crystal & case & functional & remark & segregation energy from a substitutional site in bulk Cu (negative if bound) (most stable site) [eV] \\
\hline
Cl at the Σ17 (410)[001] symmetric tilt grain boundary in fcc Cu & one solute atom per 0.79 nm² & RPBE & the same calculation in r2SCAN missed its lab check & -1.10 \\